Simulation summary

Crystal & Case & Functional & Remark & Result \\
\hline
hydroxyl-covered monoclinic HfO$_{2}$($\bar{1}$11) with OH densities of 2.3 nm⁻² (terminal) and 2.3 nm⁻² (bridging) & N atom (in C10H24N3W; bonded to 2 C and W, and to Hf of the surface) of the adsorbed product of the step O-H* + W(NtBu)2(NMe2)2 → O-W(NtBu)2(NMe2)* + HNMe2, 0.76 nm⁻² coverage & PBEsol ΔSCF on r2SCAN+rVV10 geometries & its lab check passed, but had no case like this; the product may have lower forms & N 1s core-level binding energy (CLBE, from the surface's pre-adsorption vacuum level, aligned to one measured peak) 403.55 eV \\
bare Cu(100) & N atom (in N2; bonded to N, and to Cu of the surface) of reacted N2O (split into N2 (on Cu) and O (on Cu)), coverage 0.99 per nm² & r2SCAN ΔSCF on r2SCAN+rVV10 geometries & other products may be lower & N 1s BE (vs. E$_{F}$, one-point calibration to experiment) 400.65 eV \\
AlN(10$\bar{1}$0) fully covered with Al-NH$_{2}$ and N-H groups (one NH$_{2}$ per top Al, one H per top N) & surface N atom (bonded to 3 Al, and to Al of the adsorbate; 1.7 Å below the adsorbate-free surface's top heavy atom) beside the adsorbed product of the step N-AlEt2* + N2H4 → N-AlEt(NHNH2)* + C2H6 (earlier: AlEt3 monomer binds at N-H and loses Et as C2H6), 1.08 nm⁻² coverage & HSE06 ΔSCF on r2SCAN+rVV10 geometries & its lab check passed, but had no case like this; the product may have lower forms & N 1s core-level binding energy (CLBE, from the surface's pre-adsorption vacuum level, aligned to one measured peak) 400.98 eV; binding energy offset of the nitrogen 1s photoemission peak from the substrate's own peak 0.04 eV \\
bare (100)-oriented germanium surface with asymmetric dimers in a primitive (2×2) pattern & N atom (in C4H12NSi; bonded to 2 C and Si) of the adsorbed product of the step SiH2(NEt2)2 → SiH2(NEt2)* + NEt2*, 0.78 nm⁻² coverage & PBEsol ΔSCF on r2SCAN+rVV10 geometries & its lab check passed, but had no case like this; the product may have lower forms & N 1s core-level binding energy (CLBE, from the surface's pre-adsorption vacuum level, aligned to one measured peak) 402.94 eV \\
β-Si3N4(0001) with 6.0 NH2 and 6.0 NH per nm² & surface N atom (bonded to H and Si, and to Si of the adsorbate; donating an H bond to N; level with the adsorbate-free surface's top heavy atom) beside the adsorbed product of the step N-SiCl3* + N2H4 → N-SiCl2(NHNH2)* + HCl (earlier: SiCl4 binds at N-H and loses Cl as HCl), coverage 0.67 per nm² & r2SCAN ΔSCF on r2SCAN+rVV10 geometries & its lab check passed, but had no case like this; the product may have lower forms & N 1s core-level binding energy (CLBE, from the surface's pre-adsorption vacuum level, aligned to one measured peak) 401.61 eV; binding energy offset of the nitrogen 1s photoemission peak from the substrate's own peak 1.19 eV; ΔBE_initial(N 1s) vs. substrate peak 0.74 eV; final-state relaxation term in BE(N 1s) − BE(substrate N 1s) 0.45 eV \\
Ru(0001)-(1×1)-H with H in all fcc hollows & N atom (in C12H31MoN4, which has no bond to the surface; bonded to C and Mo; one of 2 alike) of reacted Mo(NtBu)2(NMe2)2 (turned into C12H31MoN4 (with H from the slab, with no bond to the surface)), 0.63 nm⁻² coverage & RPBE ΔSCF on r2SCAN+rVV10 geometries & its lab check passed, but had no case like this; other products may be lower; a charge-transfer final state, so the main line may lie higher & N 1s BE (vs. E$_{F}$, one-point calibration to experiment) 397.62 eV \\
amorphous InGaZnO4 with 6.9 OH per nm² & N atom (bonded to 2 C and Hf, and to Ga of the surface) of intact adsorbed Hf(NEtMe)4, coverage 0.43 per nm² & PBEsol ΔSCF on r2SCAN+rVV10 geometries & its lab check passed, but had no case like this; one small patch, and a learned potential made the glass; the surface is metastable, as it has a lower form; at best metastable, as a reacted form is lower & N 1s core-level binding energy (CLBE, from the surface's pre-adsorption vacuum level, aligned to one measured peak) 403.40 eV \\
SiO$_{2}$/4H-SiC (polar faces) & added N atom (bonded to 3 Si at 1.77 to 2.02 Å; 0.3 Å into the amorphous SiO2 from the interface at the Si face (0001) of 4H-SiC) at a C dangling bond (backed by three Si, a C adatom over a second-layer C) with N in place of the C (charge 0; 0.3 Å into the amorphous SiO2 from the interface at the Si face (0001) of 4H-SiC) in a stack & PBEsol ΔSCF on HSE06 geometries & atoms' shifts narrowly missed their lab check; one small model of the interface; atoms move off their sites & N 1s BE (vs. 4H-SiC VBM, calibrated to one measured line) 395.16 eV \\
bare (110)-oriented tungsten surface & N atom (bonded to 2 C and Zr, and to W of the surface; one of 3 alike) of intact adsorbed Zr(NMe2)4, 0.88 nm⁻² coverage & PBEsol ΔSCF on r2SCAN+rVV10 geometries & its lab check passed, but had no case like this; at best metastable, as a reacted form is lower & N 1s BE (vs. E$_{F}$, one-point calibration to experiment) 398.80 eV \\
hydroxylated ($\bar{1}$11) surface of monoclinic ZrO$_{2}$ with 4.5 bridging OH groups per nm² & N atom (bonded to 3 H, and to Zr of the surface; donating an H bond to O) of intact adsorbed NH3, 0.75 nm⁻² coverage & r2SCAN ΔSCF on r2SCAN+rVV10 geometries & its lab check passed, but had no case like this; a bond of the surface opens & N 1s core-level binding energy (CLBE, from the surface's pre-adsorption vacuum level, aligned to one measured peak) 404.36 eV \\
dried amorphous SiO2, with strained, exposed Si and 1.4 free OH per nm² & N atom (bonded to 2 C and Zr) of intact adsorbed ZrCp(NMe2)3, coverage 0.69 per nm² & HSE06 ΔSCF on r2SCAN+rVV10 geometries & its lab check passed, but had no case like this; one small patch, and a learned potential made the glass; the surface is metastable, as it has a lower form; partly dissociated, with a bond stretched by over 18%; at best metastable, as a reacted form is lower & N 1s core-level binding energy (CLBE, from the surface's pre-adsorption vacuum level, aligned to one measured peak) 404.51 eV \\
Mo(110), with half a layer of O in threefold hollows (2×1) & N atom (in C3H8N; bonded to 2 C, and to 2 Mo of the surface) of reacted Zr(NEtMe)4 (split into C9H24N3Zr (on Mo and O) and C3H8N (on Mo)), coverage 0.55 per nm² & PBEsol ΔSCF on r2SCAN+rVV10 geometries & its lab check passed, but had no case like this; other products may be lower & N 1s BE (vs. E$_{F}$, one-point calibration to experiment) 398.37 eV \\
uncovered, distorted (100) face of TaN in its cubic phase & surface N atom (bonded to 4 Ta, and to Al of the adsorbate; 0.2 Å above the adsorbate-free surface's top heavy atom) beside intact adsorbed AlEt3, 0.65 nm⁻² coverage & r2SCAN ΔSCF on r2SCAN+rVV10 geometries & its lab check passed, but had no case like this; the thin slab distorts; the surface is metastable, as it has a lower form; the slab is probably too thin, so it may be 0.4 eV off & N 1s BE (vs. E$_{F}$, one-point calibration to experiment) 397.75 eV; binding energy offset of the nitrogen 1s photoemission peak from the substrate's own peak -0.68 eV; ΔBE_initial(N 1s) vs. substrate peak -0.86 eV; final-state relaxation term in BE(N 1s) − BE(substrate N 1s) 0.18 eV \\
monoclinic ZrO$_{2}$(010) sandwiched between TiN(001) electrodes with an excess of 5.5 O atoms/nm² & N atom (bonded to 1 N at 1.36 Å and 3 Ti at 2.03 to 2.04 Å; bonded to the added N; in the electrode's outer plane) at N on O's site (0.7 Å outside the electrode's outer plane) in a stack & LAK ΔSCF on r2SCAN geometries & atoms' shifts narrowly missed their lab check; one small model of the interface; includes a wider rearrangement of the stack; atoms move off their sites & Fermi-level-referenced N 1s binding energy (calibrated with one measured line) 397.21 eV; N 1s core-level shift relative to the mean binding energy inside the defect-free electrode 0.09 eV \\